Computed values

Compound & Symmetry & Theory & Energy required to release solid K$_{2}$O [eV per formula unit] \\
\hline
KScO$_{2}$ & No. 166 & r2SCAN & 1.41 \\
KGaO$_{2}$ & No. 122 & r2SCAN & 2.43 \\